Within MS2, ordered CrCl1.5Br1.5 (R3, rhombohedral) (remark: doubtful: it includes the strain energy of another functional's geometry) is found to have a formation energy of -1.20 eV per atom.